r²SCAN gives polar orthorhombic (Pca21) ZrO2 with La on 9.38% of the cation sites and V on 9.38% of the cation sites (stress-free, one quasi-random Zr26La3V3O64 cell, single domain, axis 1 the long one and 3 along the polarization as counted from fluorite) (remark: not checked against measurements; the polar phase is strongly distorted) an effective piezoelectric coefficient d33,f of a clamped film along c of -11.22 pm/V.
LDA predicts that polar o-HfO<sub>2</sub> with 6.25% of the cations replaced by Nd and 1.56% of the O sites left vacant as compensation (one Hf<sub>30</sub>Nd<sub>2</sub>O<sub>63</sub> quasi-random supercell as a single-domain (001) film, equibiaxial strain of 0%, Voigt axes set with 1 on the long axis and 3 on the polarization vector counted from the fluorite structure) (remark: not checked against measurements) has an effective piezoelectric coefficient d<sub>33</sub>,f of a clamped film along the film normal of -4.19 pm/V.
r2SCAN+rVV10 gives w-ZnS:Ca with Ca at 33.3% of cation sites (unstressed single-domain crystal, disorder represented by a single Zn<sub>32</sub>Ca<sub>16</sub>S<sub>48</sub> quasirandom cell) (remark: not checked against measurements) an effective piezoelectric coefficient d33,f of a clamped film along c of 18.14 pm/V.
LDA predicts that wurtzite-type Zn<sub>0.67</sub>Mg<sub>0.33</sub>O containing Sc at 8.33% of cation sites and charge-balancing cation vacancies at 4.17% of cation sites (unstressed single-domain crystal, disorder represented by a single Zn<sub>26</sub>Mg<sub>16</sub>Sc<sub>4</sub>O<sub>48</sub> quasirandom cell) (remark: the same calculation in r2SCAN+rVV10 missed its lab check; functionals disagree widely) has an effective piezoelectric coefficient d33,f of a clamped film along c of 21.68 pm/V.
r²SCAN gives calcium- and zirconium-codoped wurtzite GaN, with 16.7% and 16.7% of cation sites occupied, respectively ((0001) film, ε<sub>xx</sub> = ε<sub>yy</sub> = +2%, single SQS cell (Ga<sub>32</sub>Ca<sub>8</sub>Zr<sub>8</sub>N<sub>48</sub>), single ferroelectric domain) (remark: the same calculation in r2SCAN+rVV10 missed its lab check) an effective piezoelectric coefficient d<sub>33</sub>,f of a clamped film along the film normal of 9.79 pm/V.
LDA gives polar o-ZrO<sub>2</sub> with 6.25% of the cations replaced by Nd and 1.56% of the O sites left vacant as compensation (one Zr<sub>30</sub>Nd<sub>2</sub>O<sub>63</sub> quasi-random supercell as a single-domain (001) film, equibiaxial strain of 0%, Voigt axes set with 1 on the long axis and 3 on the polarization vector counted from the fluorite structure) (remark: not checked against measurements) an effective piezoelectric coefficient d<sub>33</sub>,f of a clamped film along the film normal of -5.32 pm/V.
r²SCAN predicts that magnesium- and silicon-codoped wurtzite GaN, with 8.33% and 8.33% of cation sites occupied, respectively ((0001) film, ε<sub>xx</sub> = ε<sub>yy</sub> = +2%, single SQS cell (Ga<sub>40</sub>Mg<sub>4</sub>Si<sub>4</sub>N<sub>48</sub>), single ferroelectric domain) (remark: the same calculation in r2SCAN+rVV10 missed its lab check) has an effective piezoelectric coefficient d<sub>33</sub>,f of a clamped film along the film normal of 3.01 pm/V.
r2SCAN+rVV10 gives tin-doped ZrO<sub>2</sub> in the polar Pca2_1 phase, Sn on 6.25% of cation sites (one Zr<sub>30</sub>Sn<sub>2</sub>O<sub>64</sub> quasi-random supercell as a single-domain (111) film, equibiaxial strain of +2%, Voigt axes set with 1 on the long axis and 3 on the polarization vector counted from the fluorite structure) (remark: not checked against measurements) an effective piezoelectric coefficient d<sub>33</sub>,f of a clamped film along the film normal of -1.61 pm/V.